Computed values

formula & symmetry & system & functional & mean distance to the nearest neighbour [Å] & distance between the film's outermost nuclei [Å] & shortest distance between two atoms [Å] \\
\hline
Si$_4$TaW(010) slab & #65 & 4.0 Å thick layer & DFT-PBEsol & 2.512 & 2.470 & 2.470 \\